Computed values

[r2SCAN+SOC] YFeB in P4/nmm: magnetic moment per atom = 0.37 μB/atom